Calculated properties

1. clean W(110) vs. SiOCH modelled as methylated a-SiO2 with 2.8 Si-CH3/nm² and 1.4 OH/nm², initial uptake of bis(ethylcyclopentadienyl)ruthenium after the inhibitor butanal (100 Pa; a layer with a one-molecule gap in each cell wherever it stays), precursor at 10 Pa: transition-state theory on rev-vdW-DF2//r2SCAN+rVV10 (no better than guessing on published processes) (remark: this method missed its lab check on sticking probabilities; first steps on ideal surfaces, not a film's selectivity; one patch of a glass that a learned potential made; the limits are for a further step that takes 1 s or no time; the slab may have a lower form; this approach missed its lab check on selectivity; uptake on SiOCH may be too high; uptake on W(110) may be too high) lower bound on log10 of the ratio of uptake rates, W(110) to SiOCH, at 150 °C 16.8, upper limit of log10 of the uptake rate on W(110) over that on SiOCH at 150 °C 19.8